[DFT (PBEsol)] ideal, defect-free fcc Cu, normal tension on (771) at 0 K, lateral lattice clamped, no shear, smallest repeating cell (slip-free) (remark: not checked against measurements): theoretical strength σth (maximum normal stress in tension) = 23.0 GPa